Task: estimate the transition-state theory on rev-vdW-DF2 with r²SCAN+rVV10's prefactor result for a single Cu adatom on bare rutile TiO2(110) (remark: the same calculation in r2SCAN+rVV10 missed its lab check on barriers; depends on the slab's thickness).
Answer: Γ_hop per path in the second easiest direction at 25 °C 3.6e-08 s⁻¹, Γ_hop per path in the second easiest direction at 100 °C 0.00042 s⁻¹, Γ_hop per path in the second easiest direction at 250 °C 18 s⁻¹ and Γ_hop per path in the second easiest direction at 400 °C 6900 s⁻¹

Q: What does transition-state theory on RPBE with r²SCAN+rVV10's prefactor give for a single Mo adatom on Cu(110) with both in-plane lattice constants reduced by 3% (remark: not checked against measurements; the adatom is metastable, as it's lower once it enters or rearranges the surface; the adatom is partly embedded, or the surface buckles under it)?
A: The Γ_hop per path in the second easiest direction at 25 °C is 1.1e-10 s⁻¹, the Γ_hop per path in the second easiest direction at 100 °C is 4.4e-06 s⁻¹, the Γ_hop per path in the second easiest direction at 250 °C is 0.75 s⁻¹ and the Γ_hop per path in the second easiest direction at 400 °C is 600 s⁻¹.

Task: estimate the transition-state theory on rev-vdW-DF2 with r²SCAN+rVV10's prefactor result for an individual Rh atom on an uncovered GaAs(110) substrate (remark: the same calculation in r2SCAN+rVV10 missed its lab check on barriers; it lies within the top layers, so is no ordinary adatom).
Answer: Γ_hop per path in the second easiest direction at 25 °C 3.2e-18 s⁻¹, Γ_hop per path in the second easiest direction at 100 °C 3.1e-12 s⁻¹, Γ_hop per path in the second easiest direction at 250 °C 2e-05 s⁻¹ and Γ_hop per path in the second easiest direction at 400 °C 0.12 s⁻¹

Task: estimate the transition-state theory on HSE06//r²SCAN+rVV10 with r²SCAN+rVV10's prefactor result for an individual Ti atom on an uncovered GaN(101̄0) substrate (remark: the same calculation in r2SCAN+rVV10 missed its lab check on barriers; the adatom is metastable, as it's lower once it enters or rearranges the surface; assumes that the spin changes freely along the path).
Answer: Γ_hop per path in the second easiest direction at 25 °C 1.1e-30 s⁻¹, Γ_hop per path in the second easiest direction at 100 °C 5.7e-22 s⁻¹, Γ_hop per path in the second easiest direction at 250 °C 4.9e-12 s⁻¹ and Γ_hop per path in the second easiest direction at 400 °C 1.6e-06 s⁻¹

Q: What does transition-state theory on r²SCAN+rVV10 give for a single F adatom on bare NiSi(010), in the setting Pnma, whose b is the shortest axis (remark: this method missed its lab check on barriers; the search for paths was incomplete; probably depends on the cell's size; the thin slab distorts; the surface is metastable, as it has a lower form)?
A: The Γ_hop per path in the second easiest direction at 25 °C is 2.5e-24 s⁻¹, the Γ_hop per path in the second easiest direction at 100 °C is 5.3e-17 s⁻¹, the Γ_hop per path in the second easiest direction at 250 °C is 1.2e-08 s⁻¹ and the Γ_hop per path in the second easiest direction at 400 °C is 0.00052 s⁻¹.

Q: What does transition-state theory on r²SCAN+rVV10 give for a single Au adatom on bare α-quartz SiO2(0001), closed by siloxane bridges (remark: this method missed its lab check on barriers; the prefactor is assumed, and may be tenfold off; only a scale, as the barrier is under 3 kT)?
A: The Γ_hop per path in the second easiest direction at 25 °C is 4.9e+11 s⁻¹, the Γ_hop per path in the second easiest direction at 100 °C is 1e+12 s⁻¹, the Γ_hop per path in the second easiest direction at 250 °C is 2.6e+12 s⁻¹ and the Γ_hop per path in the second easiest direction at 400 °C is 4.6e+12 s⁻¹.

Q: What does transition-state theory on r²SCAN+rVV10 with PBEsol's prefactor give for Cu_1 on Ir(110) (remark: this method missed its lab check on barriers; the program warned about an electronic state; the slab's magnetism may be an artefact)?
A: The Γ_hop per path in the second easiest direction at 25 °C is 1.8e-09 s⁻¹, the Γ_hop per path in the second easiest direction at 100 °C is 3.4e-05 s⁻¹, the Γ_hop per path in the second easiest direction at 250 °C is 2.6 s⁻¹ and the Γ_hop per path in the second easiest direction at 400 °C is 1300 s⁻¹.

Q: What does transition-state theory on HSE06//r²SCAN+rVV10 with r²SCAN+rVV10's prefactor give for a single Ni adatom on Si(100)-(2×1), with one H on each dimer atom (remark: the same calculation in r2SCAN+rVV10 missed its lab check on barriers; the adatom is metastable, as it's lower once it enters or rearranges the surface; it lies within the top layers, so is no ordinary adatom)?
A: The Γ_hop per path in the second easiest direction at 25 °C is 7e-13 s⁻¹, the Γ_hop per path in the second easiest direction at 100 °C is 7.3e-08 s⁻¹, the Γ_hop per path in the second easiest direction at 250 °C is 0.038 s⁻¹ and the Γ_hop per path in the second easiest direction at 400 °C is 57 s⁻¹.